Simulation summary

Formula & Space group & System & experiment & Functional & Remark & Result \\
\hline
rock salt TiN & - & (110) plane strained biaxially by +0.75% & - & DFT (PBE) & - & density of states within about 0.2 eV of the Fermi level 0.433 states/eV per atom; mean Fermi velocity 6.886 10⁵ m/s; energy relative to the unstrained cell 1.874 meV/atom; mean in-plane stress, positive in tension 4.245 GPa \\
Ni4SiGe & P-6m2 & on the lattice of Ir4SiGe & - & DFT (PBEsol) & - & density of states within about 0.2 eV of the Fermi level 0.769 states/eV per atom \\
Ge7C & Amm2 & - & - & MS2 & - & density of states within about 0.2 eV of the Fermi level 0.095 states/eV per atom \\
YB6 & Pm-3m & (111) plane strained biaxially by +1.5% & - & DFT (r2SCAN) & - & density of states within about 0.2 eV of the Fermi level 0.118 states/eV per atom; energy relative to the unstrained cell 2.540 meV/atom; mean in-plane stress, positive in tension 3.046 GPa \\
face-centered cubic Pd & - & - & shear modulus = 43 GPa (polycrystal), Young's modulus = 113 GPa (fcc), C11 = 227 GPa (fcc, 300 K), C12 = 177.1 GPa (single crystal, 293 K, ultrasonic) & AM05 & - & density of states within about 0.2 eV of the Fermi level 2.123 states/eV per atom; mean Fermi velocity 2.955 10⁵ m/s; shear modulus (Hill average) 56.47 GPa; Young's modulus (Hill average) 155.2 GPa; elastic constant C11 247.8 GPa; elastic constant C12 183.2 GPa \\
HfTi3N4 & R-3m & under uniaxial strain of +1% in the [0001] direction & - & SCAN & - & density of states within about 0.2 eV of the Fermi level 0.371 states/eV per atom \\
ZrVTi2Si4 & Cmmm & - & - & revPBE & - & density of states within about 0.2 eV of the Fermi level 0.610 states/eV per atom \\
FeCo2Pt & P2/m & - & - & DFT (LDA) & - & density of states within about 0.2 eV of the Fermi level 0.986 states/eV per atom; mean Fermi velocity 2.892 10⁵ m/s; spin polarisation near the Fermi level -45.18 %; largest spin moment on one atom 2.556 μB \\
Ti2AlC MAX phase & P63/mmc & - & - & DFT (PBEsol) & - & density of states within about 0.2 eV of the Fermi level 0.333 states/eV per atom \\
LaIr3Pb2 & P6/mmm & - & - & DFT (PBEsol) & - & density of states within about 0.2 eV of the Fermi level 0.533 states/eV per atom \\
ReTe2 & - & two-dimensional (2D) nanosheet & - & DFT (r2SCAN) & - & density of states within about 0.2 eV of the Fermi level 0.603 states/eV per atom \\
InGaAsSb & P3m1 & (0001) plane strained biaxially by -0.5% & - & DFT (r2SCAN) & - & density of states within about 0.2 eV of the Fermi level 0.090 states/eV per atom \\
FePtNi6 & Fm-3m & (111) plane strained biaxially by -1% & - & DFT (PBE) & - & density of states within about 0.2 eV of the Fermi level 1.170 states/eV per atom; spin polarisation near the Fermi level -69.76 %; largest spin moment on one atom 3.063 μB; energy relative to the unstrained cell 3.144 meV/atom; mean in-plane stress, positive in tension -4.424 GPa \\
LiAg7 & Fm-3m & +4.5% shear strain between [001] and [110] & - & PBE+rVV10L & doubtful: the k-mesh, or the interpolation on it, may be too coarse & density of states within about 0.2 eV of the Fermi level 0.291 states/eV per atom \\
cubic double perovskite La2MnCoO6 & Fm-3m & - & - & DFT (PBEsol) & - & density of states within about 0.2 eV of the Fermi level 0.497 states/eV per atom; spin polarisation near the Fermi level -68.73 %; largest spin moment on one atom 2.877 μB \\
HfZrNbN3 & P3m1 & under uniaxial strain of +4.5% in the [0001] direction & - & DFT (PBE) & - & density of states within about 0.2 eV of the Fermi level 0.353 states/eV per atom; uniaxial stress, positive in tension 13.49 GPa \\
orthorhombic NiGe & Pnma & - & - & DFT (PBEsol) & - & density of states within about 0.2 eV of the Fermi level 0.326 states/eV per atom \\
In2SbBi & P4mm & - & - & LAK & - & density of states within about 0.2 eV of the Fermi level 0.203 states/eV per atom; mean Fermi velocity 6.807 10⁵ m/s \\
Zr2WMoN4 & Cm & +1% biaxial strain in the (001) plane & - & LDA (VWN) & - & density of states within about 0.2 eV of the Fermi level 0.309 states/eV per atom \\
TiCuAl2 & Cmmm & cell parameters taken from TiTaAl2 & - & WC & - & density of states within about 0.2 eV of the Fermi level 0.743 states/eV per atom; mean Fermi velocity 3.585 10⁵ m/s; largest spin moment on one atom 0.000 μB \\
ZrMoN2 & P-3m1 & under uniaxial strain of -2% in the [0001] direction & - & DFT (PBEsol) & - & density of states within about 0.2 eV of the Fermi level 0.350 states/eV per atom; energy relative to the unstrained cell 8.716 meV/atom; uniaxial stress, positive in tension -12.27 GPa \\
ZrScAuGa & F-43m & - & - & DFT (PBEsol) & - & density of states within about 0.2 eV of the Fermi level 1.360 states/eV per atom; mean Fermi velocity 1.882 10⁵ m/s \\
CuBiOTe & P4/nmm & - & - & RPBE & - & density of states within about 0.2 eV of the Fermi level 0.078 states/eV per atom \\
AlCu & P4/mmm & - & - & r2SCAN+rVV10 & - & density of states within about 0.2 eV of the Fermi level 0.269 states/eV per atom; mean Fermi velocity 8.960 10⁵ m/s \\
Fe3Ni3Si2 & Pmmm & (100) plane strained biaxially by -2% & - & DFT (PBEsol) & - & density of states within about 0.2 eV of the Fermi level 0.699 states/eV per atom; spin polarisation near the Fermi level -61.08 %; largest spin moment on one atom 2.078 μB \\
VCrS4 & P-6m2 & - & - & r2SCAN+rVV10 & - & density of states within about 0.2 eV of the Fermi level 0.355 states/eV per atom; spin polarisation near the Fermi level 55.30 %; largest spin moment on one atom 2.364 μB \\
GaB3N2Sb2 & Pmm2 & - & - & rev-vdW-DF2 & - & density of states within about 0.2 eV of the Fermi level 0.184 states/eV per atom \\
CuY2SnS6 & P-6m2 & - & - & PW91 & - & density of states within about 0.2 eV of the Fermi level 0.373 states/eV per atom \\
Mo6GaP & Pm-3 & - & - & DFT (r2SCAN) & - & density of states within about 0.2 eV of the Fermi level 0.427 states/eV per atom \\
CsFe2SiAs & I4mm & +1.5% biaxial strain in the (001) plane, other dimensions held & - & DFT (PBEsol) & - & density of states within about 0.2 eV of the Fermi level 0.965 states/eV per atom; spin polarisation near the Fermi level -72.08 %; largest spin moment on one atom 1.320 μB; energy relative to the unstrained cell 2.696 meV/atom; mean in-plane stress, positive in tension 1.333 GPa \\
ZrNiGe2 & Pmn21 & +2% (010) biaxial strain, out-of-plane dimension fixed & - & DFT (PBEsol) & - & density of states within about 0.2 eV of the Fermi level 0.425 states/eV per atom; energy relative to the unstrained cell 10.69 meV/atom; mean in-plane stress, positive in tension 5.404 GPa \\
HfV2O6 & C222 & - & - & DFT (PBE) & - & density of states within about 0.2 eV of the Fermi level 0.238 states/eV per atom; spin polarisation near the Fermi level 97.01 %; largest spin moment on one atom 0.941 μB \\